Simulation summary

Calculations on gaseous InF2(OH) (name: difluoro(hydroxo)indium) with ωB97X-D3(BJ) yield a shortest center-to-ligand In-F distance of 1.925 Å, a longest In–F distance from the central atom to a ligand of 1.937 Å, a d(In–O) of 1.952 Å, a F–In–F valence angle of 116 °, a min ∠F-In-O of 121 ° and a widest angle at indium between In–F and In–O bonds of 123 °.